Simulation summary

[r2SCAN+rVV10] one Br atom on free-standing monolayer h-BN with a four-atom hole (one B and its three neighbours), at the transition state for passing through (remark: bonds of the sheet break open): distance d from the membrane midplane = 0.01 Å, AIM atomic charge q(Br) = -0.65 e, site-projected magnetic moment of Br inside its PAW sphere = 0.00 Bohr magnetons, nearest-neighbor distance from guest Br to sheet B = 1.92 Å, maximum displacement of the membrane atoms = 0.46 Å, substrate deformation energy = 2.83 eV